DFT results

With MACE-MPA-0 (machine-learned potential), we obtain for Ta$_{2}$FeZn$_{3}$ in No. 166 (remark: not the ground state) a cell volume per atom of 14.6 Å3/atom.
Calculations on Mg$_{3}$Cd$_{3}$Se$_{2}$Te$_{4}$ in No. 156 with DFT (LDA) yield an E$_{form}$ of -0.68 eV per atom.